First-principles data

Task: estimate the harmonic transition-state theory on RPBE//rev-vdW-DF2 result for Ir(CH2CHCH2)3(ads) → Ir(CH2CHCH2)2(ads) + CH2CHCH2(ads) on O-covered Ir(111), initial O coverage 7.4 atoms nm⁻² (1.61 nm² cell) (remark: any barrier to entering the layer is left out; may be too fast, as any rise to the separated fragments isn't counted).
Answer: log10 of the reaction probability per collision from the gas (300 °C, if the layer doesn't block it) -14.0

Q: What does harmonic transition-state theory on RPBE//rev-vdW-DF2 give for the reaction AlH3(N(CH3)3)* → AlH3* + N(CH3)3* on Rh(111) precovered with 2.5 Me-amd per nm² (1.57 nm² cell, Me-amd: N,N'-dimethylacetamidinate) (remark: no saddle, and the path may rise further; may be too fast, as any rise to the separated fragments isn't counted)?
A: The log10 of the reaction probability per collision from the gas (300 °C, if the layer doesn't block it) is 0.0.